Computed values

| Formula | System | Method | Remark | ¹⁷O QCC (C_Q) [MHz] | Electric field gradient asymmetry parameter |
|---|---|---|---|---|---|
| glassy InGaZnO4 | O atom (neighbours Ga at 1.85 Å (which has 4 O), Zn at 2.04 Å (5 O), In at 2.22 Å (5 O), Zn at 2.37 Å (5 O); 3.62 Å from the defect) at an O vacancy holding one H (charge -1; as H on metal; the missing O was bonded to 3 In and 1 Zn; nearest metals Zn at 1.7 Å, In at 2.0 Å, In at 2.3 Å, In at 2.3 Å and Zn at 3.0 Å) | LAK on r2SCAN geometries | such values missed their lab check; a learned potential made the glass; it may ionize in a larger cell; metals trap two of the electrons, and in HSE06 such forms are almost never as stable as charge +1 | 3.28 | 0.82 |